First-principles data

compound; space group; theory; field gradient Vzz (Sr) [×10²¹ V/m²]; field gradient's asymmetry (Sr); quadrupole coupling size (Sr) [MHz]; highest NQR line (Sr) [MHz]; field gradient Vzz (Sb) [×10²¹ V/m²]; field gradient's asymmetry (Sb)
Sr2Pt4Si3Sb; P-4m2; r²SCAN; 2.78; 0.39; 20.5; 3.38; -19.7; 0.00